Simulation summary

r2SCAN meta-GGA gives PtAgCuAl (space group Pmmm) (remark: doubtful: it includes the strain energy of another functional's geometry) an energy of formation of -0.4 eV per atom.

PET-MAD-S 1.6 (machine-learned potential) predicts that Ga₆KNa₃ (space group I4mm) (-3% biaxial strain in the (001) plane) has an energy relative to the unstrained cell of 12.96 meV/atom and a mean in-plane stress, positive in tension of -3.029 GPa.

rSCAN gives C₈Si₅Ti₃ (space group P4̄) (on the lattice of Zr3Si5C8) (remark: doubtful) a hole mass (harmonic mean over directions) of 2.136 m_e.

PBE+D3(BJ) gives W4S5Se3 (space group Cm) (+1% uniaxial strain along [001]) a computed band gap of 0.8 eV.

PBE+U predicts that EuNdRh₂Zn₂ (space group Pnma) has a volume of 21 Å³ per atom.

HSE06@PBE gives α-Ge₃N₄ (+2.4% uniaxial strain along [0001]) a computed band gap of 3.7 eV.

revPBE+D3 predicts that wurtzite SZn has an energy of formation of -0.9 eV per atom. In the lab, SZn (phase not stated) shows a formation enthalpy of -48.5 kcal/mol (298 K).

GGA-PBE gives Hf₂O₈TiZr (space group C2/m) (-0.75% biaxial strain in the (001) plane) a volume of 12 Å³ per atom.

GGA-PBEsol predicts that CV₂ (space group P3̄m1) has a lattice constant a of 2.861 Å, a lattice constant c of 4.481 Å, a density of 5.953 g/cm³ and a mean distance to the nearest neighbour of 2.006 Å. In experiments on CV2 (P-3m1), a = 2.9, c = 4.587 Å (Mo2C type) and the density is 5.75 g/cm³ (Mo2C type, x-ray).

HSE06 hybrid DFT predicts that GaIn₂O₆Sc (space group P6̄m2) has a computed band gap of 3.3 eV.

SevenNet-0 (machine-learned potential) predicts that Ni₂S₂Tl (space group I4/mmm) has an energy of formation of -0.3 eV per atom.

GGA-PBE predicts that Pb2NbTiO6 (space group P4/mmm) (+1% uniaxial strain along [110]) has a volume of 13 Å³ per atom.

r2SCAN meta-GGA predicts that N₆Sc₅Y (space group Pmmm) (-3% biaxial strain in the (001) plane) has an energy relative to the unstrained cell of 33.98 meV/atom and a mean in-plane stress, positive in tension of -15.43 GPa.

PBEsol+SOC predicts that a sheet of WS2 has a computed band gap of 1.7 eV.

DFT-LDA gives Mo3TiS8 (space group P-6m2) a density of states within about 0.4 eV of the Fermi level of 0.152 states/eV per atom.

GGA-PBE gives AuSn₂Zn₂ (space group Ccc2) (+1.5% uniaxial strain along [010], other dimensions held) a mean distance to the nearest neighbour of 2.759 Å, a shortest distance from Au to its first shell of neighbours of 2.721 Å and a longest distance from Au to its first shell of neighbours of 2.896 Å.